Simulation summary

crystal, space group, functional, E_f [eV per atom]
Sc2NbAlC, #123, r2SCAN+rVV10, -0.5